Within DFT-r2SCAN, LiHgC12 (space group P6/mmm, #191) (remark: doubtful: it relaxed to a cell whose proportions differ from the given one's by over 8%) is found to have a density of states N(E) averaged over approximately E_F ± 0.4 eV of 0.126 states/eV per atom.

2H-AgInO2 (space group P63/mmc) (-3% biaxial strain in the (0001) plane) was studied in DFT-PBE (remark: doubtful: the gap is so narrow that the bands may be inverted), where its m_h* (harmonic average over directions) equals 1.125 mₑ.

Within DFT-PBEsol, Ag2NiSn (space group Pm, #6) is found to have an average volume per atom of 16 Å³/atom.

Within PBEsol0, ScBi2FeO6 (space group R3) (+6.75% shear strain between [11-20] and [0001]) (remark: not the ground state) is found to have a maximum local spin moment of 3.959 μ_B.